{"formula": "the gas-phase abstraction WOCl4 + GeH3 → WOCl3 + GeH3Cl", "xc": "ωB97X-D3(BJ)", "W–Cl interatomic distance for the bond that reacts in the first reactant [Å]": 2.28, "W-Cl Mayer BO (reacting bond, reactant 1)": 1.10, "first reactant's Hirshfeld charge on tungsten [e]": 0.69}